Within ωB97X-D3(BJ), gaseous SbH2(NHtBu)⁻ (doublet, anion of: (tert-butylamido)dihydridoantimony) (remark: the ion is at best metastable) is found to have a Hirshfeld charge of the antimony atom of -0.22 e, a lowest Hirshfeld charge on a terminal H atom bonded to the central Sb of -0.18 e, a max. Hirshfeld charge per terminal H on central Sb of -0.10 e, a Hirshfeld charge on the tert-butylamido ligand of -0.50 e, a Hirshfeld spin on Sb of 0.61 and a minimum Hirshfeld N_α − N_β for one terminal H on the central Sb of 0.01.

Within ωB97X-D3(BJ), gaseous SbMe2(OiPr) (name: isopropoxodimethylantimony) is found to have a Hirshfeld charge of the antimony atom of 0.37 e, a Hirshfeld fragment charge per coordinated methyl group of -0.09 e and a Hirshfeld partial charge of the isopropoxo ligand of -0.21 e.